Calculations on Mn₂Ag₁₅O₃ [C2/m] with r²SCAN yield a total magnetic moment per atom of 0.00 μ_B/atom.
Calculations on dimolybdenum trioxide (Mo₂O₃) [Fddd] with r2SCAN+U yield a ΔH_f of -1.82 eV per atom.
Calculations on TlCuZrS₃ [Cmcm] with HSE06 yield a V/N of 21.9 Å³/atom.
With r²SCAN, we obtain for YFeCo₄ [Cmmm] a calculated bandgap energy of 0.00 eV.
Calculations on BeCO3 [R3] with r2SCAN0 yield a V/N of 11.3 Å³/atom.
Calculations on Rb2Au2Ga [Cmcm] with r²SCAN yield a calculated density of 6.33 g cm⁻³, a cohesive energy of the solid of 2.44 eV per atom and a density of states at the Fermi energy of 0.56 per eV per atom.
Calculations on Ba₂MgB₆O₁₂ [R3̄] with G0W0 with the Bethe-Salpeter equation (from r2SCAN) yield a lowest direct excitonic transition energy from G₀W₀ and the Bethe–Salpeter equation of 7.54 eV and a calculated electron–hole binding energy counted in the optical gap E_opt of 1.37 eV.
With r2SCAN+U+rVV10, we obtain for Rb2FeCl4 [I4/mmm] a total magnetic moment per atom of 0.00 μ_B/atom.
Calculations on LaCoGe₃ [I4mm] with r²SCAN yield a total magnetic moment per atom of 0.00 μ_B/atom.
With r²SCAN, we obtain for Ti₂Be₃Ga [R3̄m] (spin polarization neglected) a V/N of 12.0 Å³/atom.
Calculations on MgCuGa [Cmcm] with r²SCAN yield a ΔH_f of -0.21 eV per atom.
With r²SCAN, we obtain for SrMo₂O₇ [C2] a G of 10.1 GPa and a Young's modulus of 27 GPa.